Calculated properties

Compound & Space group & Theory & Result \\
\hline
Co4MnTa & F-43m & r²SCAN & compression modulus 199 GPa \\
Hf4Fe7Ge6 & Im-3m & r²SCAN & mean Hf Bader volume 13.5 Å³; mean Fe Bader volume 12.9 Å³; mean Ge Bader volume 17.5 Å³ \\
Rb4Ca3Cl10 & I4/mmm & r2SCAN+rVV10 shifted to the HSE06 gap & refractive index in the long-wavelength limit 1.61; ion-clamped dielectric constant 2.58; index of refraction n for 589 nm light 1.63; long-wavelength birefringence 0.003; birefringence at 589 nm 0.003; Abbe's number 47 \\
Sr3Fe2Se6O18 & R-3c & r2SCAN+U & DOS effective mass md* of the conduction band 21 m0; NC (300 K) 2.4e+21 cm^-3; ΔE to next CB (same spin) 0.00 eV; absolute energy difference between the majority- and minority-spin conduction band edges 0.15 eV; effective mass of holes 19 m0; DOS effective mass m*_DOS (holes) 14 m0 \\
WK3N3 & Cmcm & r²SCAN & c-axis hole effective mass 3.0 m0; hole effective mass along b 6.1 m0; hole effective mass along a 9.1 m0 \\
SnAu4AgMg2 & R-3m & r²SCAN & density of electronic states at εF 0.26 per eV per atom \\
GaFe2 & P-62m & r²SCAN & density of electronic states at εF 0.34 per eV per atom \\
Ag5Ni3 & Cmmm & r²SCAN & net magnetization 0.0 Bohr magnetons per atom \\